Computed values

At the r²SCANh level, the rubidium potassium niobium oxide RbKNb2O6 (Imm2, orthorhombic) (non-spin-polarized) shows a theoretical minimum direct band gap of 3.71 eV and a density ρ of 5.09 g cm⁻³.
According to HSE06, the platinum oxide PtO2 (C2/m, monoclinic) has a theoretical minimum direct band gap of 2.29 eV.